Computed values

HSE06 hybrid DFT gives MoWC2 in P-1 a calculated E_gap of 0.00 eV. Experimentally, MoWC2 (hexagonal, P-6m2) has a band gap of 0 eV (a metal, no gap). r²SCAN+D3(BJ) predicts that Hf2SnSSe5 in P3m1 (+0.8% uniaxial strain along [11-20]) has a unit-cell parameter a of 3.757 Å, a c of 18.51 Å, a ρ_calc of 6.593 g/cc, an average nearest-neighbor distance ⟨d_NN⟩ of 2.650 Å, a distance from tin to the closest atom in its first coordination shell of 2.688 Å and a maximum first-shell Sn–neighbour separation r_max of 2.698 Å. HISS gives vanadium monoboride (VB) in I41/amd, tetragonal a calculated E_gap of 0.00 eV. As measured, VB (Cmcm) has a band gap of 0 eV (metallic, no gap). r2SCAN meta-GGA gives ZrScP2 in C2/m, monoclinic a unit-cell parameter a of 6.479 Å, a b of 3.738 Å, a c of 6.508 Å, a ρ_calc of 4.426 g/cc, an average nearest-neighbor distance ⟨d_NN⟩ of 2.646 Å and an average distance between Zr and its 6 nearest neighbours of 2.653 Å. revM06 predicts that Si3Ge2Sn in I-4m2, tetragonal (ε_[001] = -1.2%, uniaxial) has a calculated smallest valence-to-conduction band gap at the same k-point of 1.893 eV. TPSS predicts that TaTlKCsSe4 in I222, orthorhombic has an average volume per atom of 36.2 A^3/atom. vdW-DF gives GaPOS3 in P1, triclinic (ε_[001] = -2.4%, uniaxial) an E_strain of 1.020 meV/atom and a σ_uniaxial (tensile > 0) of -0.607 GPa. HSE06 hybrid DFT predicts that GaB2NAs2 in P3m1 (at 6 GPa) has a calculated E_gap of 1.02 eV. HSE06 hybrid DFT gives CuPtW in P4/nmm, tetragonal (remark: doubtful: it includes the strain energy of another functional's geometry) a ΔE_f of -0.18 eV per atom. HSE06 hybrid DFT predicts that SnIrZrLi in F-43m, cubic has a ΔE_f of -0.95 eV per atom. PET-OMAD-S (machine-learned potential) gives Ni3Nb in Pmmn, orthorhombic a lowest zone-center optical phonon frequency (negative if imaginary) of 142.4 1/cm. DFT (PBEsol) gives SrBaO4 in Cmmm, orthorhombic (-1% isotropic strain within the (100) plane) (remark: doubtful: two programs disagree under PBEsol) a total (electronic + ionic) dielectric constant of 21.8.